Computed values

Compound  Symmetry  Method  E$_{dd}$ (lowest exciton, BSE) [eV]
Al$_2$VO$_4$  No. 91  the spin-polarised Bethe-Salpeter equation (on G0W0's levels from HSE06)  1.53